Ca-doped polar orthorhombic ZrO2 (Pca2₁) with Ca on 3.12% of cation sites and charge-compensating vacancies on 1.56% of O sites, (111) film, +2% biaxial strain, Zr31CaO63 SQS cell, homogeneous polarization switching via Pbcm with O crossing the cation planes; r²SCAN+rVV10 (remark: this method missed its lab check; real films switch at far lower fields); forward-switching intrinsic E_c, from the steepest gradient of the energy–polarization path: 15.8 MV/cm; E_c (intrinsic, max. path slope, backward): 14.6 MV/cm
bare NiSi(010), in the setting Pnma, whose b is the shortest axis, C atom (bonded to O and Mo, and to Si and Ni of the surface) of intact adsorbed Mo(CO)6, coverage 0.89 per nm²; r²SCAN on r²SCAN+rVV10 geometries (remark: the thin slab distorts; the surface is metastable, as it has a lower form; at best metastable, as a reacted form is lower; a bond of the surface opens); Bader atomic charge q(C) in the electronic ground state: -0.45 e; C Bader charge (core-hole state, incl. hole charge): -0.89 e; Bader electrons gained by the adsorbate upon core-hole creation (overestimates the charge transfer): 1.02
wurtzite BeO [No. 186], ruthenium on the beryllium site; DFT-r2SCAN; Q_Bader(Ru), q = +3: 1.97 e; Q_Bader(Ru), q = +2: 1.70 e; Q_Bader(Ru), q = +1: 1.40 e; Q_Bader(Ru), q = 0: 1.04 e; Q_Bader(Ru), q = -1: 0.60 e; Q_Bader(Ru), q = -2: 0.00 e
free-standing 2H-MoS2 monolayer with an adsorbed Y atom; DFT-HSE06 (remark: the same atoms are lower as another defect; such sites, shapes and spins missed their lab check); total spin moment, charge state +2: 1 μB; d_min(Y–S) in charge state +2: 2.58 Å; height of yttrium above the surface atomic plane of the 2D layer (charge state +2): 1.83 Å; Bader charge of Y for the defect in charge state +2: 1.69 e; d_min(Y–S) in charge state +1: 2.45 Å; height of yttrium above the surface atomic plane of the 2D layer (charge state +1): 1.47 Å
polycrystalline C54 TiSi2 interconnect line with a 1 nm nonconducting liner, aspect ratio of 2, T = 295 K, totally diffuse walls, grain length matching line width; PBEsol + a Boltzmann-Landauer line model (remark: not checked against measurements; some of the line model's inputs missed their lab checks); resistance per length, 8 nm wide trench: 6580 Ω/μm; resistance per length, 10 nm wide trench: 3110 Ω/μm; resistance per length, 15 nm wide trench: 880 Ω/μm; resistance per length, 20 nm wide trench: 383 Ω/μm; resistance per length, 50 nm wide trench: 35.0 Ω/μm; resistance per length, 12 nm wide trench: 1740 Ω/μm
an isolated pair of neutral Si and P atoms, lowest electronic state found, relative to the separate atoms; scalar-relativistic MP2 (remark: not checked against measurements); interatomic potential at 0.125 Å: 10666.8 eV; interatomic potential at 0.15 Å: 7831.3 eV; interatomic potential at 0.2 Å: 4565.3 eV; interatomic potential at 0.25 Å: 2868.0 eV; interatomic potential at 0.3 Å: 1924.5 eV; interatomic potential at 0.35 Å: 1370.5 eV
gas-phase ion-pair formation e⁻ + HfEt(NMe2) → Hf(NMe2)⁺ + C2H5⁻ + e⁻; CCSD(T)//ωB97X-D3(BJ) (remark: not checked against measurements; the spin-orbit correction may lower a closed shell slightly too much; spin-contaminated); thermochemical onset at 0 K: 9.00 eV
beta-Si3N4, cadmium on the silicon site, spin magnetic moments of 1 and 0 μB in charge states -1 and -2, respectively; DFT-HSE06 (remark: such barriers missed their lab check, and real ones can be far lower); nonradiative hole capture barrier in the Marcus approximation, charge state -2 before capture: 0.13 eV
acid ionization C2H5N4⁺(aq) ⇌ H⁺(aq) + C2H4N4(aq), ligand, in any protonation state: 3-amino-1,2,4-triazole; r²SCAN-D4/SMD//B3LYP-D4 with no outer waters and a literature proton hydration energy (remark: the same calculation in ωB97M-V/SMD missed its lab check; the method's mean absolute error on like measurements is 3.4 log units); acid ionization constant (pK_a) at 25 °C: 4.1
the reaction SiC(CH3)(NCH3)2* → Me-amd* + Si* on Ru(10-11), Me-amd: N,N'-dimethylacetamidinate; r²SCAN+rVV10//rev-vdW-DF2 (remark: not checked against measurements); ΔE_rxn (species adsorbed separately): -1.53 eV
clean silicon (001) 2×1 surface with one arsenic atom just beneath the site, reaction GeH4(g) → GeH3* + H* (dissociative adsorption) at the two atoms of one dimer (bare Si and bare Si), lateral cell area of 2.36 nm²; rev-vdW-DF2//r²SCAN+rVV10 (remark: r2SCAN+rVV10 missed its lab check on barriers); forward reaction barrier from the adsorbed state: 0.45 eV; E_TS − E(separated reactants): 0.05 eV; energy barrier of the reverse step: 2.04 eV; energetic span of the reaction path (largest rise from any state to a later one): 0.45 eV
single Si adatom on clean AlN(10-10); transition-state theory on HSE06//r²SCAN+rVV10 with r²SCAN+rVV10's prefactor (remark: the same calculation in r2SCAN+rVV10 missed its lab check on barriers); jump rate per path along the easiest diffusion direction at 25 °C: 1.5e+11 s⁻¹
oxidative addition (OA) of gaseous NH3 to gaseous Ir(acac)(CO) giving gaseous IrH(acac)(NH2)(CO), acac: acetylacetonate; transition-state theory with Eckart tunneling on PW6B95-D3(BJ)//ωB97X-D3(BJ) (remark: the same calculation in ωB97M-V missed its lab check on rates; in ωB97M-V at 300 °C it's limited by collisions, so only an upper bound; overstated, as the saddle lies below the reactants; may be far slower at low pressure; the pair may be trapped as a complex); log₁₀ of the rate coefficient in cm³ molecule⁻¹ s⁻¹ at 100 °C in the high-pressure limit: -9.3; log₁₀ of the rate coefficient in cm³ molecule⁻¹ s⁻¹ at 200 °C in the high-pressure limit: -9.2; log₁₀ of the rate coefficient in cm³ molecule⁻¹ s⁻¹ at 300 °C in the high-pressure limit: -9.3; log₁₀ of the rate coefficient in cm³ molecule⁻¹ s⁻¹ at 400 °C in the high-pressure limit: -9.5
amorphous In-Ga-Zn oxide (In:Ga:Zn = 1:2:1), O atom (bonded to 1 Ga and 2 Zn; 3.88 Å from the defect) at interstitial H (charge -1; as H on metal; nearest metals Zn at 1.5 Å, Ga at 2.1 Å, In at 3.3 Å, Zn at 3.4 Å and Ga at 3.5 Å); DFT-r2SCAN (remark: such values missed their lab check; a learned potential made the glass; usually not the lowest form at this charge; includes a lasting rearrangement of the glass); C_Q(¹⁷O): 4.48 MHz; asymmetry parameter η of the electric field gradient tensor: 0.29
low quartz (SiO2), vacancy–lithium defect pair (V_Si–Li_i), charge -2, spin 1/2, about C1 symmetry, nucleus: Si with 4 O at 1.60 to 1.64 Å, 1.6 Å from the atom with the most spin; r²SCAN on HSE06 geometries (remark: HSE06, which gave the structure, may spread the hole too far; the isotropic part lacks core polarization); ²⁹Si isotropic hyperfine coupling constant: 30.4 MHz; anisotropic part b of the silicon-29 hyperfine interaction (where A∥ = a + 2b): 1.26 MHz
wurtzite AlN alloyed with Lu at 8.33% of the cation sites, (0001) thin film under -2% biaxial strain, one quasirandom Al44Lu4N48 supercell; r²SCAN+rVV10 (remark: this method missed its lab check); kt²: 4.9 %
hydroxylated (-111) face of monoclinic-phase HfO2 with singly coordinated OH at 2.3 nm⁻² and bridging OH at 2.3 nm⁻², band of the bend of OH bonded to two Hf (the 3rd highest in wavenumber of 5 such; one mode per cell) at the reacting site after the step O-H* + HfBr4 → O-HfBr3* + HBr, A_cell = 1.3 nm²; r²SCAN+rVV10 (remark: not checked against measurements; the product may have lower forms); IR intensity per cell with the field normal to the surface: 72 km/mol
adsorbed C atom on the Rh(110) surface, 1.6 carbon atoms per square nanometre, energetically most favourable site; rev-vdW-DF2; z(C) − z(top atoms of clean surface): 0.17 Å; nearest C–Rh separation: 1.93 Å; QTAIM charge of C: -0.41 e
hydrolytic cleavage of the Si–N bond of Si(OH)2-NH in the cyclic silicon nitride cluster Si(OH)2NH(SiH2NH) by aqueous acid (H3O⁺), 3 additional explicit water molecules, 1 M etchant, associative mechanism; B3LYP-D4/C-PCM (remark: this method missed its lab check; ωB97M-V's Si-N barriers are far below those from measured etch rates); Gibbs free energy increase at 25 °C between the two points that define the ωB97M-V barrier: 3.3 kJ mol⁻¹
zinc-blende InP, nitrogen on the phosphorus site, 0 charge state, T_d symmetry; DFT-r2SCAN; N–In separation averaged over 4 neighbours of the defect's nitrogen atom (64-site supercell, single-k-point sampling): 2.260 Å; total spin moment m_spin: 0 μB
vacant O site near the boundary between non-crystalline SiO2 and non-crystalline InGaZnO4, 5.9 Å into the amorphous SiO2 from interface 2, total charge 0, reaction: Si-Si + H2O → Si-OH + H-Si; HSE06 + transition-state theory with a kT/h prefactor (remark: one path at one site in one model; not checked against measurements); log₁₀ of the forward reaction rate (s⁻¹) including zero-point energy at 125 °C: -10.1; log₁₀ of the forward reaction rate (s⁻¹) including zero-point energy at 400 °C: -0.4; log10(k_reverse [s⁻¹]) at 125 °C, incl. ZPE: -9.0; log10(k_reverse [s⁻¹]) at 400 °C, incl. ZPE: 0.2
gas-phase dissociative electron attachment e⁻ + TiCpCl → TiCl⁻ + Cp; PBE0-D3(BJ)//ωB97X-D3(BJ) (remark: not checked against measurements); thermochemical onset at 0 K: 3.55 eV
clean W(110), butanethiol adsorbed, 1.13 nm² supercell, gas pressure 10 Pa; transition-state theory on optB88-vdW//r²SCAN+rVV10 (remark: not checked against measurements); log10 of the fractional coverage of physisorbed or chemisorbed intact molecules in equilibrium with the gas at 250 °C, not counting reactions: 0.0
HfZrO4 [No. 65], carbon on the hafnium site; r²SCAN with HSE06 band edges (remark: a further charge may be stable); lower end of the stable charge-state range: -2 e